Computed values

r2SCAN gives the Sn_Ga–V_Ga complex in cubic GaAs (ground-state configuration in each charge state) a relaxation volume for q = -1, EF at the VBM of -4.7 Å^3, a defect relaxation volume in charge state -1 at EF = E_CBM of -22.4 Å^3, a minimum dE_f/dε over defect orientations for biaxial tensile strain in the (001) plane, q = -1, EF at the VBM of 8 meV/%, a largest (most positive) strain derivative of the formation energy among defect orientations, (001) biaxial tension, charge state -1, Fermi level at the valence band maximum of 39 meV/%, a minimum ∂E_form/∂ε over orientations, uniaxial tension along [110] with lateral relaxation, charge state -1, Fermi level at Ev of -15 meV/% and a strain coefficient of the formation energy (tension positive) for uniaxial loading along [110] with free lateral relaxation, most positive over orientations, charge -1, Fermi level at EV of 42 meV/%.
RPBE on rescaled r2SCAN geometries gives a freestanding 1.23-nm-thick (11-20)-oriented thin film of trigonal Cu2Al3 (P-3m1, trigonal) (6-monolayer film, J ∥ [1-100], 300 K) (remark: not checked against measurements) a width-normalised ballistic conductance for a chemical potential shift of -0.2 eV of 9.56 G₀/nm, a width-normalised ballistic conductance for a chemical potential shift of -0.1 eV of 8.32 G₀/nm, a width-normalised ballistic conductance for a chemical potential shift of +0.1 eV of 8.66 G₀/nm and a width-normalised ballistic conductance for a chemical potential shift of +0.2 eV of 9.55 G₀/nm.
r2SCAN ΔSCF on r2SCAN+rVV10 geometries gives an Al atom (bonded to 3 C, and to F of the surface) of intact adsorbed AlMe3 on fluorine-passivated Si(100)-2×1 surface with a single F on every dimer atom (0.85 nm⁻² coverage) (remark: its lab check passed, but had no case like this; its calibration, in a metal, may not carry over; at best metastable, as a reacted form is lower) a BE(Al 2p3/2) relative to E_vac of the surface prior to adsorption (single-line experimental calibration) of 78.10 eV.
LAK ΔSCF on r2SCAN geometries gives an In atom (with a share of the trapped electrons; neighbours O at 2.13, 2.19 and 2.25 Å; nearest metal In at 2.90 Å; 4.35 Å from the defect) at interstitial H (charge -1; as a hydroxyl; nearest metals In at 2.6 Å, Zn at 2.6 Å, In at 2.7 Å, Ga at 2.8 Å and Ga at 3.0 Å) in a-In–Ga–Zn–O with cation ratio In:Ga:Zn = 3:2:1 (remark: not checked against measurements; a learned potential made the glass; it may ionize in a larger cell; metals trap two of the electrons, and in HSE06 such forms are almost never as stable as charge +1; without the cell's charged background, about 0.2 eV higher per unit of positive charge) an In 3d chemical shift in binding energy, referenced to the average of all In sites in the defect-free film of -0.47 eV.
r2SCAN molecular dynamics gives the recoil ejection of HfCl from the surface of amorphous HfO2 with 6.7 OH per nm², then modified (added HCl: 0.8 per nm²) (HfCl given 20.41 eV along the outward surface normal as one unit, bound by 6 Hf-O bonds, Hf 3.26 Å beneath the top atom, 1.19 nm² cell, T = 0 K, one MD run, leaving fragment counted as the kicked atoms and any ligands that stayed on them, without those that detached) (remark: may be off, as the trajectory didn't conserve energy well; a learned potential made the glass) a Δz(t = 125.8 fs) of the outgoing fragment of 3.50 Å, a Δz(t = 154.3 fs) of the outgoing fragment of 4.02 Å, a Δz(t = 182.8 fs) of the outgoing fragment of 4.52 Å, a Δz(t = 212.8 fs) of the outgoing fragment of 5.00 Å, a Δz(t = 245.8 fs) of the outgoing fragment of 5.51 Å and a Δz(t = 283.3 fs) of the outgoing fragment of 6.01 Å.
LDA gives a bilayer of GaSe-type GaInS2 (S-Ga-In-S from the bottom) sliding from AbbA BaaB to AbbA CbbC stacking (stacking listed bottom to top, anions in uppercase) (remark: not checked against measurements) a peak interlayer shear stress (out of AbbA BaaB stacking) of 305 MPa.
HSE06 gives self-trapped holes (a peroxide at charge +2) in amorphous In-Ga oxide (In:Ga = 1:5) (on atoms within a few Å of an O site at the top of the valence band, originally bonded to Ga at 1.85 Å, Ga at 1.90 Å, In at 2.23 Å, Fermi level at the conduction band minimum, against the perfect film) (remark: a learned potential made the glass; not checked against measurements, and a related check on crystals missed; one site in one model) a formation energy of the defect in the +2 charge state of 4.52 eV.
r2SCAN predicts that N on O's site next to N on O's site in anatase TiO2 (I41/amd) (charge +4, C2 symmetry) has a N-N bond distance at the defect site of 1.107 Å and a total magnetic moment (spin contribution) of 0 μ_B.